| crystal | space group | case | functional | remark | result |
|---|---|---|---|---|---|
| the gas-phase dissociation NbCl5(PH3) → NbCl5 + PH3 | - | - | r2SCAN-D4//ωB97X-D3(BJ) | not checked against measurements | bond cleavage energy at 0 K 0.52 eV |
| Al(CH$_{2}$CHCH$_{2}$)I on the Al/Ir-terminated (110) surface of IrAl | - | - | rev-vdW-DF2 | - | nearest surface Ir distance from adsorbate Al 2.51 Å; shortest Al_ads–Al_surf distance 2.67 Å; nearest surface Ir distance from adsorbate C 2.20 Å; maximum C–C bond distance in the adsorbate 1.51 Å; r(Al–C) within the adsorbate 2.08 Å; r(Al–I) within the adsorbate 2.54 Å |
| a-InGaO (In:Ga = 3:1) | - | O atom (bonded to 4 In at 2.10 to 2.30 Å), quenched, defect-free, sample ID 3 | r2SCAN meta-GGA | such values missed their lab check; a learned potential made the glass | ¹⁷O quadrupole coupling constant (C_Q) 2.65 MHz; asymmetry η$_{Q}$ of the quadrupole coupling tensor 0.65 |
| defect-pyrochlore BaSnO3 | - | stress-free, space group Fd-3m | r2SCAN+rVV10 | not checked against measurements; the defect-pyrochlore cell's phonons weren't tested | mean Ba–X distance (X = bonded atom) 2.672 Å; ECN of Ba 6; mean Sn–X distance (X = bonded atom) 2.082 Å; ECN of Sn 6 |
| α-quartz SiO2(0001) with 9.7 geminal silanols per nm² | - | C atom (in C12H31N4W; bonded to 3 H and C; one of 6 alike) of reacted W(NtBu)2(NMe2)2 (turned into C12H31N4W (with H from the slab, on O)), coverage 0.70 per nm² | r2SCAN+rVV10 | other products may be lower | C-H bond distance 1.09 Å; C–C bond length 1.54 Å; height h above the top non-H atom of the adsorbate-free slab 5.9 Å |
| an O vacancy near the interface of amorphous Al2O3 on amorphous InGaZnO4 | - | 2.4 Å into the amorphous InGaZnO4 from interface 1, total charge +2, reaction: H in the O vacancy + H on a nearby anion → the vacancy + H2 | r2SCAN meta-GGA | one path at one site in one model; not checked against measurements | E$_{TS}$ − E$_{FS}$ 0.20 eV |
| the reaction SiHCl3* → SiHCl2* + Cl* on Si-terminated tetragonal MoSi2(112) | - | - | rev-vdW-DF2 | not checked against measurements | reaction energy for separately adsorbed reactants and products -1.30 eV |
| bixbyite In2O3 | Ia-3 | interstitial Cu, charge +1, no free-carrier scattering, 1e20 defects/cm³ | HSE06 (partly with r2SCAN force constants) + T-matrix and Boltzmann transport | the same calculation in r2SCAN missed its lab check on dopants that give free carriers; the defect's scattering is probably a little low | mean defect-induced phonon scattering rate at 0.5 THz 0.39 ns⁻¹; mean defect-induced phonon scattering rate at 1 THz 14 ns⁻¹; mean defect-induced phonon scattering rate at 1.5 THz 330 ns⁻¹; mean defect-induced phonon scattering rate at 2 THz 91 ns⁻¹; mean defect-induced phonon scattering rate at 3 THz 81 ns⁻¹; mean defect-induced phonon scattering rate at 4 THz 76 ns⁻¹ |